We ran RPBE ΔSCF on r2SCAN+rVV10 geometries on a surface Pt atom (bonded to 9 Pt, and to Ru of the adsorbate; 1.2 Å below the adsorbate-free surface's top heavy atom; one of 2 alike) beside the adsorbed product of the step RuCp2 → Ru(C5H5)* + C5H5* on Pt(111) surface with a 1/4 ML (2×2) oxygen overlayer in fcc hollow sites (0.94 nm⁻² coverage) (remark: its lab check passed, but had no case like this; the program warned about the relaxation's electronic state; the product may have lower forms) and found that its core-level Pt 4f7/2 binding energy (from the Fermi level, calibrated to one measured line) is 70.90 eV and its core-level Pt 4f7/2 binding-energy shift (relative to the substrate's own line) is -0.16 eV. We ran r2SCAN ΔSCF on r2SCAN+rVV10 geometries on a Pt atom (in C8H13Pt; bonded to 4 C, and to N and Ga of the surface) of reacted Pt(MeCp)Me3 (split into C8H13Pt (on Ga and N) and CH3 (on Ga)) on bare (10-10) face of GaN (1.01 nm⁻² coverage) (remark: its lab check passed, but had no case like this; its calibration, in a metal, may not carry over; other products may be lower; less sure for a transition metal in a compound) and found that its core-level Pt 4f7/2 binding energy (from the vacuum level of the adsorbate-free surface, calibrated to one measured line) is 78.01 eV.